PBE0-D3(BJ) run on gaseous V(OMe)4 finished: V-O internuclear separation (center-ligand) = 1.772 Å, intrinsic atomic orbital partial charge on the central vanadium = 1.50 e, Bader charge of the central V atom = 2.15 e
B3LYP-D4/C-PCM run on third transition state in the aqueous cleavage of the V-O bond of VO(OH)2-OVO(OH)2 (a cluster model of V2O5) by F⁻, 3 further explicit waters, etchant at 1 mol/L, a path on which the metal first binds the new group; at this point: V-O breaks finished: internuclear distance of the scissile V–O bond to the leaving group = 2.950 Å, modulus of the imaginary frequency ωi = 53 cm-1
B3LYP-D4/C-PCM run on the third intermediate in the aqueous cleavage of the V-O bond of VO(OH)2-OVO(OH)2 (a cluster model of V2O5) by H2O2 (keeping its O-O bond), 3 further explicit waters, etchant at 1 mol/L, a path on which the metal first binds the new group; at this point: with the bond whole and a new group other than water on the metal finished: internuclear distance of the scissile V–O bond to the leaving group = 1.854 Å
PBE0-D3(BJ) run on gaseous VO(NEtMe)3 finished: V-O internuclear separation (center-ligand) = 1.569 Å, V-N internuclear separation (center-ligand) = 1.847 Å, intrinsic atomic orbital partial charge on the central vanadium = 1.32 e, Bader charge of the central V atom = 2.10 e
PBE0-D3(BJ) run on gaseous VO(NEt2)3 finished: V-O internuclear separation (center-ligand) = 1.571 Å, V-N internuclear separation (center-ligand) = 1.852 Å, intrinsic atomic orbital partial charge on the central vanadium = 1.32 e, Bader charge of the central V atom = 2.10 e
ωB97X-D3(BJ) run on gaseous VOCl3⁺, doublet, cation of: trichlorooxovanadium finished: distance between the vanadium and oxygen atoms = 1.515 Å, minimum center–ligand bond length r(V–Cl) = 2.070 Å, longest V–Cl distance from the central atom to a ligand = 2.196 Å, narrowest Cl–V–Cl angle = 76 °, largest angle subtended at V by two Cl atoms = 121 °, smallest Cl–V–O valence angle = 111 °
ωB97X-D3(BJ) run on gaseous VO2Cl⁻, doublet, anion of: chlorodioxovanadium finished: V(center)–O(ligand) distance = 1.624 Å, distance between the vanadium and chlorine atoms = 2.295 Å, Cl–V–O valence angle = 121 °, angle subtended at V by two O atoms = 118 °
B3LYP-D4/C-PCM run on second transition state for V–O bond cleavage in VO(OH)2-OVO(OH)2 (V2O5 cluster model) by HF in aqueous solution, 3 further explicit waters, etchant at 1 mol/L, a path on which the metal first binds the new group; at this point: V-O breaks finished: internuclear distance of the scissile V–O bond to the leaving group = 2.612 Å, modulus of the imaginary frequency ωi = 67 cm-1